Within DFT-PBEsol, polar orthorhombic ZrO2 (space group Pca2_1) with 6.25% of the cations replaced by La and 6.25% by Ta ((001) epitaxial film, biaxial strain of 0%, alloy modelled by one Zr28La2Ta2O64 SQS, spatially uniform switching via a tetragonal structure) (remark: the same calculation in r2SCAN+rVV10 missed its lab check; real films switch at far lower fields) is found to have an intrinsic Ec from the steepest slope of the path (forward) of 8.9 MV/cm and an intrinsic coercive field from the maximum slope of the switching path, backward of 7.3 MV/cm.

Within DFT-HSE06, a silicon atom occupying a lanthanum lattice site neighboring an oxygen-site vacancy in A-type lanthanum sesquioxide (charge 0, spin 1/2, on the O site with 4 La at a mean 2.39 Å, about Cs symmetry, nucleus: La with 7 O at 2.36 to 2.77 Å, 3.99 Å from the atom with the most spin, mean of 2 alike) (remark: this charge is never the stable one) is found to have a net spin within the atom's Voronoi cell of 0.002 electrons and an integrated d spin density inside the atomic PAW sphere of 0.001 electrons.